DFT results

Crystal, Case, Functional, Remark, Result
bare ruthenium(0001), "reaction [C4H9S]* + Ta(NtBu)(NMe2)3 → NMe2* + [C4H9S]Ta(NtBu)(NMe2)2 (Ta(NtBu)(NMe2)3 = (tert-butylimido)tris(dimethylamido)tantalum) at a full inhibitor layer of butanethiol (bound by BuSH → C4H9S* + ½ H2; 5.7 per nm²), less one molecule per cell,, 1.57 nm² slab cell, gas phase at 10 Pa", transition-state theory on rev-vdW-DF2//r2SCAN+rVV10, "not checked against measurements; from a constrained structure, not a true saddle; the final products' energy is unknown; with estimated vibrations", "log10 of the net rate per site in s⁻¹, ignoring competing reactions (150 °C) -62.5; log10 of the net rate per site in s⁻¹, ignoring competing reactions (250 °C) -51.9; log10 of the net rate per site in s⁻¹, ignoring competing reactions (350 °C) -44.6"
bare copper(111), "reaction C4H11O3Si* + H2 → Si(nBu)(OH)3 + H* at a full inhibitor layer of butyltrihydroxysilane (bound by Si(nBu)(OH)3 → SiC4H11O3* + ½ H2; 5.4 per nm²), 1.48 nm² slab cell, gas phase at 10 Pa", transition-state theory on rev-vdW-DF2//r2SCAN+rVV10, "r2SCAN+rVV10 missed its lab check on layers' densities and losses; may be too slow, as its settled product isn't used; other bonds change too; the reference surface relaxed to a lower form; the saddle may be that of another motion; the top comes before the co-reactant splits", "log10 of the net rate per site in s⁻¹, ignoring competing reactions (150 °C) -13.3; log10 of the net rate per site in s⁻¹, ignoring competing reactions (250 °C) -10.2; log10 of the net rate per site in s⁻¹, ignoring competing reactions (350 °C) -8.1; log10 of the net rate per site in s⁻¹, ignoring competing reactions (450 °C) -6.6"
"disordered RuO2 layer on Ru(0001), with 3.8 OH per nm² (a model of ruthenium's native oxide)", "reaction [C4H9S]* + HfCl4 → Cl* + [C4H9S]HfCl3 at a full inhibitor layer of butanethiol (bound by BuSH + OH* → C4H9S* + H2O; 3.8 per nm²), 1.57 nm² cell, gas at 10 Pa", transition-state theory on rev-vdW-DF2//r2SCAN+rVV10, "not checked against measurements; from a constrained structure, not a true saddle; its electronic state is in doubt; one patch of a glass that a learned potential made; the separated products may be too high; with estimated vibrations", "log10 of the net rate per site in s⁻¹, ignoring competing reactions (150 °C) -9.4; log10 of the net rate per site in s⁻¹, ignoring competing reactions (250 °C) -6.4; log10 of the net rate per site in s⁻¹, ignoring competing reactions (350 °C) -4.5"
Cl-covered α-cristobalite SiO2(101) (Cl coverage 4.9 nm⁻²), "reaction Cl* + RuO4 → RuO4Cl* (bound by one of its O in the place of that Cl), 1.63 nm² slab cell, gas phase at 10 Pa", transition-state theory on rev-vdW-DF2//r2SCAN+rVV10, "this method missed its lab check on sticking probabilities; the product can fall back, so it assumes a further step that takes 1 s", "log10 of the net rate per site in s⁻¹, ignoring competing reactions (150 °C) -16.9; log10 of the net rate per site in s⁻¹, ignoring competing reactions (250 °C) -16.0; log10 of the net rate per site in s⁻¹, ignoring competing reactions (350 °C) -15.4; log10 of the net rate per site in s⁻¹, ignoring competing reactions (450 °C) -14.9"
"bare TaN(100) (cubic, distorted)", "reaction RuCpEt(CO)2 → C9H9O2Ru* + H* (by C-H scission, on the surface's metal atoms; RuCpEt(CO)2 = dicarbonyl(cyclopentadienyl)(ethyl)ruthenium), 1.54 nm² slab cell, gas phase at 10 Pa", transition-state theory on optB88-vdW//r2SCAN+rVV10, r2SCAN+rVV10 missed its lab check on sticking probabilities; a structure isn't fully relaxed; assumes that the H is carried off; its electronic state is in doubt; the ideal slab's distortion is peculiar to this cell; with estimated vibrations, "log10 of the net rate per site in s⁻¹, ignoring competing reactions (150 °C) -2.4; log10 of the net rate per site in s⁻¹, ignoring competing reactions (250 °C) 0.6; log10 of the net rate per site in s⁻¹, ignoring competing reactions (350 °C) 2.6; log10 of the net rate per site in s⁻¹, ignoring competing reactions (450 °C) 3.8"
bare TiN(100) surface, "reaction Mo(CO)6 → Mo(CO)5* + CO* at a full inhibitor layer of bis(dimethylamino)dimethylsilane (bound by SiMe2(NMe2)2 → SiC4H12N* + C2H6N*; 1.1 per nm²), less one molecule per cell,, 1.78 nm² slab cell, gas phase at 10 Pa", transition-state theory on rev-vdW-DF2//r2SCAN+rVV10, "not checked against measurements; from a constrained structure, not a true saddle; its electronic state is in doubt; the product can fall back, so it assumes a further step that takes 1 s; with estimated vibrations", "log10 of the net rate per site in s⁻¹, ignoring competing reactions (150 °C) 4.2; log10 of the net rate per site in s⁻¹, ignoring competing reactions (250 °C) 1.8; log10 of the net rate per site in s⁻¹, ignoring competing reactions (350 °C) -1.0"
"NH2/NH-terminated amorphous Si3N4 (4.3 NH2/nm², 4.3 NH/nm²)", "reaction [C5H7O2]* + Ru(cymene)(chd) → [C5H7O2]Ru(cymene)* + chd (Ru(cymene)(chd) = (1,3-cyclohexadiene)(p-cymene)ruthenium) at a full inhibitor layer of acetylacetone (enol) (bound by Hacac + NH2* → C5H7O2* + NH3; 3.4 per nm²), less one molecule per cell,, 1.16 nm² slab cell, gas phase at 10 Pa", transition-state theory on HSE06-D3(BJ)//r2SCAN+rVV10, "not checked against measurements; a spectator ligand has slipped on or left its metal; crowded by its periodic images; from a constrained structure, not a true saddle; its edge-sharing tetrahedra may be unusually reactive; one patch of a glass that a learned potential made; the products lie above the transition state; the slab has a lower form; with estimated vibrations", "log10 of the net rate per site in s⁻¹, ignoring competing reactions (150 °C) -26.3; log10 of the net rate per site in s⁻¹, ignoring competing reactions (250 °C) -21.5; log10 of the net rate per site in s⁻¹, ignoring competing reactions (350 °C) -18.1"
a-HfO2 with an OH site density of 6.7 sites/nm², "reaction [C8H17S]* + Hf(NMe2)4 → NMe2* + [C8H17S]Hf(NMe2)3 (Hf(NMe2)4 = tetrakis(dimethylamido)hafnium) at a full inhibitor layer of 1-octanethiol (bound by OctSH + OH* → C8H17S* + H2O; 4.2 per nm²), less one molecule per cell,, 1.19 nm² slab cell, gas phase at 10 Pa", transition-state theory on HSE06-D3(BJ)//r2SCAN+rVV10, "not checked against measurements; from a constrained structure, not a true saddle; one patch of a glass that a learned potential made; the products lie above the transition state; the separated products may be too high; with estimated vibrations", "log10 of the net rate per site in s⁻¹, ignoring competing reactions (150 °C) -10.4; log10 of the net rate per site in s⁻¹, ignoring competing reactions (250 °C) -9.9; log10 of the net rate per site in s⁻¹, ignoring competing reactions (350 °C) -9.5"
amorphous Al2O3 with 7.2 × 10¹⁴ F atoms/cm², "reaction HfCl4 → HfCl3* + Cl* at a full inhibitor layer of (dimethylamino)trimethylsilane (bound by SiMe3(NMe2) → SiMe3(NMe2)*; 0.9 per nm²), 1.11 nm² slab cell, gas phase at 10 Pa", transition-state theory on rev-vdW-DF2//r2SCAN+rVV10, "not checked against measurements; from a constrained structure, not a true saddle; one patch of a glass that a learned potential made; the product can fall back, so it assumes a further step that takes 1 s; the slab has a lower form; with estimated vibrations", "log10 of the net rate per site in s⁻¹, ignoring competing reactions (150 °C) -2.1; log10 of the net rate per site in s⁻¹, ignoring competing reactions (250 °C) -4.3; log10 of the net rate per site in s⁻¹, ignoring competing reactions (350 °C) -5.9"
a-MoO3 surface (4.1 OH nm⁻²) representing the native oxide of molybdenum, "reaction [C4H9S]* + Ru(tmm)(CO)3 → [C4H9S]Ru(tmm)(CO)2* + CO (Ru(tmm)(CO)3 = tricarbonyl(trimethylenemethane)ruthenium) at a full inhibitor layer of butanethiol (bound by BuSH + OH* → C4H9S* + H2O; 4.1 per nm²), 1.46 nm² slab cell, gas phase at 10 Pa", transition-state theory on HSE06-D3(BJ)//r2SCAN+rVV10, "not checked against measurements; from a constrained structure, not a true saddle; its electronic state is in doubt; one patch of a glass that a learned potential made; with estimated vibrations", "log10 of the net rate per site in s⁻¹, ignoring competing reactions (150 °C) -23.7; log10 of the net rate per site in s⁻¹, ignoring competing reactions (250 °C) -19.1; log10 of the net rate per site in s⁻¹, ignoring competing reactions (350 °C) -16.0"
bare tungsten(110), "reaction [C2H6N]* + Hf(MeCp)2Me2 → Me* + [C2H6N]Hf(MeCp)2Me (Hf(MeCp)2Me2 = dimethylbis(methylcyclopentadienyl)hafnium) at a full inhibitor layer of bis(dimethylamino)dimethylsilane (bound by SiMe2(NMe2)2 → SiC4H12N* + C2H6N*; 1.3 per nm²), 1.48 nm² slab cell, gas phase at 10 Pa", transition-state theory on optB88-vdW//r2SCAN+rVV10, "not checked against measurements; from a constrained structure, not a true saddle; the separated products may be too high; with estimated vibrations", "log10 of the net rate per site in s⁻¹, ignoring competing reactions (150 °C) -27.3; log10 of the net rate per site in s⁻¹, ignoring competing reactions (250 °C) -22.7; log10 of the net rate per site in s⁻¹, ignoring competing reactions (350 °C) -19.6"
bare cobalt(0001), "reaction C2H5O* → C2H4O + H* at a full inhibitor layer of ethanol (bound by EtOH → C2H5O* + ½ H2; 5.4 per nm²), 1.47 nm² of surface per supercell", transition-state theory on r2SCAN+rVV10, this method missed its lab check on layers' densities and losses; the loss may only thin the layer, "log10 of the net rate per site in s⁻¹, ignoring competing reactions (150 °C) 3.2; log10 of the net rate per site in s⁻¹, ignoring competing reactions (250 °C) 5.1; log10 of the net rate per site in s⁻¹, ignoring competing reactions (350 °C) 6.4; log10 of the net rate per site in s⁻¹, ignoring competing reactions (450 °C) 7.4"
"Si(100)-2×1:H, with a single H on every dimer atom", "reaction C4H10O3P* + H2O → BuPO3H2 + OH* at a full inhibitor layer of butylphosphonic acid (bound by BuPO3H2 + H* → PC4H10O3* + H2; 5.1 per nm²), 1.18 nm² slab cell, gas phase at 10 Pa", transition-state theory on r2SCAN+rVV10, this method missed its lab check on layers' densities and losses, "log10 of the net rate per site in s⁻¹, ignoring competing reactions (150 °C) -6.9; log10 of the net rate per site in s⁻¹, ignoring competing reactions (250 °C) -5.5; log10 of the net rate per site in s⁻¹, ignoring competing reactions (350 °C) -4.6; log10 of the net rate per site in s⁻¹, ignoring competing reactions (450 °C) -3.9"
"native cobalt oxide, modelled as wurtzite CoO(0001) with 5.7 bridging OH/nm²", "reaction [C2H5O]* + Ru(tmm)(CO)3 → [C2H5O]Ru(tmm)(CO)2* + CO (Ru(tmm)(CO)3 = tricarbonyl(trimethylenemethane)ruthenium) at a full inhibitor layer of ethanol (bound by EtOH + OH* → C2H5O* + H2O; 5.7 per nm²), less one molecule per cell,, 1.40 nm² slab cell, gas phase at 10 Pa", transition-state theory on rev-vdW-DF2//r2SCAN+rVV10, "not checked against measurements; from a constrained structure, not a true saddle; other bonds change too; the final products' energy is unknown; this method nearly closes the oxide's gap; with estimated vibrations", "log10 of the net rate per site in s⁻¹, ignoring competing reactions (150 °C) -37.3; log10 of the net rate per site in s⁻¹, ignoring competing reactions (250 °C) -30.3; log10 of the net rate per site in s⁻¹, ignoring competing reactions (350 °C) -25.5"
bare molybdenum(110), "reaction Mo(CO)6 → Mo(CO)5* + CO* at a full inhibitor layer of butyltrihydroxysilane (bound by Si(nBu)(OH)3 → SiC4H11O3* + ½ H2; 5.2 per nm²), less one molecule per cell,, 1.54 nm² slab cell, gas phase at 10 Pa", transition-state theory on optB88-vdW//r2SCAN+rVV10, "not checked against measurements; from a constrained structure, not a true saddle; the final products' energy is unknown; the reference layer relaxed to a lower form; with estimated vibrations", "log10 of the net rate per site in s⁻¹, ignoring competing reactions (150 °C) -50.4; log10 of the net rate per site in s⁻¹, ignoring competing reactions (250 °C) -41.5; log10 of the net rate per site in s⁻¹, ignoring competing reactions (350 °C) -35.4"
"AlN(0001), with NH2 on three in four of the top Al atoms and NH3 on the rest, carrying the product of Mo(PhEt)2 → Mo(PhEt)* + PhEt", "reaction Mo(PhEt)* + H2 → Mo(H2)* + PhEt (with the co-reactant's H-H bond parted), 1.00 nm² slab cell, gas phase at 10 Pa", transition-state theory on r2SCAN+rVV10, "not checked against measurements; a lower path may exist; from a constrained structure, not a true saddle; its electronic state is in doubt; the polar slab has an unscreened field; the precursor's own reaction is doubtful; with estimated vibrations", "log10 of the net rate per site in s⁻¹, ignoring competing reactions (150 °C) -9.9; log10 of the net rate per site in s⁻¹, ignoring competing reactions (250 °C) -6.2; log10 of the net rate per site in s⁻¹, ignoring competing reactions (350 °C) -3.7; log10 of the net rate per site in s⁻¹, ignoring competing reactions (450 °C) -2.0"
"model native oxide of W: a-WO3, 4.1 OH nm⁻²", "reaction O-H* + Ru(EtCp)(dmpd) → O-Ru(EtCp)* + Hdmpd (Ru(EtCp)(dmpd) = (2,4-dimethylpentadienyl)(ethylcyclopentadienyl)ruthenium), 1.46 nm² slab cell, gas phase at 10 Pa", transition-state theory on optB88-vdW//r2SCAN+rVV10, r2SCAN+rVV10 missed its lab check on sticking probabilities; a lower path may exist; one patch of a glass that a learned potential made; the saddle may be that of another motion, "log10 of the net rate per site in s⁻¹, ignoring competing reactions (150 °C) 4.1; log10 of the net rate per site in s⁻¹, ignoring competing reactions (250 °C) 4.1; log10 of the net rate per site in s⁻¹, ignoring competing reactions (350 °C) 4.1; log10 of the net rate per site in s⁻¹, ignoring competing reactions (450 °C) 4.0"
bare rhodium(111), "reaction MoOCl4 → MoCl4* + O*, 0.99 nm² slab cell, gas phase at 10 Pa", transition-state theory on r2SCAN+rVV10, "this method missed its lab check on sticking probabilities; a lower path may exist; a lower, reacted state exists; r2SCAN+rVV10's magnetism here may be an artefact; the product can fall back, so it assumes a further step that takes 1 s; with estimated vibrations", "log10 of the net rate per site in s⁻¹, ignoring competing reactions (150 °C) -4.6; log10 of the net rate per site in s⁻¹, ignoring competing reactions (250 °C) -3.7; log10 of the net rate per site in s⁻¹, ignoring competing reactions (350 °C) -3.1; log10 of the net rate per site in s⁻¹, ignoring competing reactions (450 °C) -2.7"
"amorphous Si2N2O (1.7 NH2/nm², 3.4 OH/nm², 3.4 NH/nm²)", "reaction N-H* + RuCp2 → N-Ru(C5H5)* + CpH (RuCp2 = bis(cyclopentadienyl)ruthenium), 1.18 nm² slab cell, gas phase at 10 Pa", transition-state theory on r2SCAN+rVV10, "this method missed its lab check on sticking probabilities; its edge-sharing tetrahedra may be unusually reactive; one patch of a glass that a learned potential made; the product can fall back, so it assumes a further step that takes 1 s; the slab has a lower form; with estimated vibrations", "log10 of the net rate per site in s⁻¹, ignoring competing reactions (150 °C) -25.4; log10 of the net rate per site in s⁻¹, ignoring competing reactions (250 °C) -20.3; log10 of the net rate per site in s⁻¹, ignoring competing reactions (350 °C) -16.2; log10 of the net rate per site in s⁻¹, ignoring competing reactions (450 °C) -13.3"
"hydroxylated rutile SnO2(110) surface, terminal OH density 4.7 nm⁻² and bridging OH density 4.7 nm⁻²", "reaction O-[C3H9Si]* + Ru(EtCp)2 → O-Ru(EtCp)* + [C3H9Si]EtCp (Ru(EtCp)2 = bis(ethylcyclopentadienyl)ruthenium) at a full inhibitor layer of (dimethylamino)trimethylsilane (bound by SiMe3(NMe2) + H* → SiC3H9* + C2H7N; 2.3 per nm²), 1.29 nm² slab cell, gas phase at 10 Pa", transition-state theory on r2SCAN+rVV10, "not checked against measurements; from a constrained structure, not a true saddle; sensitive to the slab's thickness; the final products' energy is unknown; with estimated vibrations", "log10 of the net rate per site in s⁻¹, ignoring competing reactions (150 °C) -64.6; log10 of the net rate per site in s⁻¹, ignoring competing reactions (250 °C) -52.3; log10 of the net rate per site in s⁻¹, ignoring competing reactions (350 °C) -43.9"